Calculated properties

Task: estimate the r2SCAN+rVV10 result for the reaction CH3* → CH2* + H* (decomposition of an adsorbed fragment; the group's H moves to a surface Si atom that is two bonds from its site) at the two atoms of one dimer (Si-CH3 and Si-H) on otherwise clean Si₀.₅Ge₀.₅(001)-(2×1) strained to the Si lattice constant (−2.0%) (2.36 nm² cell) (remark: one random arrangement of the alloy; the reference surface relaxed to a lower form).
Answer: length of the new H-Si bond in the product 1.50 Å